First-principles data

Mg2Al3In3 in C222; PET-OMat-S (machine-learned potential) (remark: doubtful); mixing enthalpy with respect to I4/mmm MgIn3 and I4/mmm MgAl3 77.73 meV per atom